compound & symmetry & method & remark & energy difference ΔE with respect to the zincblende phase [meV atom⁻¹] \\
\hline
ZnSe & Fm-3m & WC & doubtful: it includes the strain energy of another functional's geometry & 253.4 \\
SiGe & Pmma & LDA & - & -1.48 \\
GaSb & R$\bar{3}$m, rhombohedral & HSE & doubtful: it includes the strain energy of another functional's geometry & 90.64 \\